Simulation summary

PbBi2S4 in Pnma, pair: Bi Pb by PET-MAD scaled to r2SCAN, in a cluster expansion on structures that the potential relaxed and DFT didn't (remark: or higher) => onset temperature of the fully disordered phase (DFT-scaled ML-potential cluster expansion) 4000 K